Calculated properties

r2SCAN predicts that Pd1 Sc3 (Cmcm) has a calculated bandgap energy of 0.00 eV.
r²SCAN+U+rVV10 gives Br4 Ga2 I4 Mn1 (C2/m) a calculated bandgap energy of 2.75 eV.
HSE06 gives Cl6 K1 Sn1 V1 (P312) a calculated bandgap energy of 1.73 eV.
HSE06 gives Ag2 As2 Na2 Sr1 (R3̄m) a calculated bandgap energy of 0.06 eV.
r2SCAN gives Ca1 Mg1 Pt2 (Pmmm) a calculated bandgap energy of 0.00 eV.
r2SCAN predicts that F5 O2 Rb3 (Cc) has a calculated bandgap energy of 1.12 eV.
HSE06 predicts that C₂₀H₂₈N₆O₆ (P1̄) has a calculated bandgap energy of 4.11 eV.
r2SCAN gives Be4 O7 W1 (F4̄3m) a calculated bandgap energy of 3.01 eV.